DFT results

DFT (PBEsol) run on M-type GdTaO4 (C2/c), Au substituting for Ta, 1 in 4 finished: a-axis length = 6.932 angstrom, b = 10.93 angstrom, lattice parameter c = 5.070 angstrom, avg. dopant–NN distance (4 neighbors) = 1.995 angstrom, relative change in volume per atom = 0.396 %
hybrid DFT (HSE06) run on In3Ga5Sb8 (Pmm2), neutral Ga-on-In antisite (site 3 of 3), 32-atom cell, from the pure elements (remark: doubtful: it includes the strain energy of another functional's geometry) finished: formation enthalpy = -0.1 eV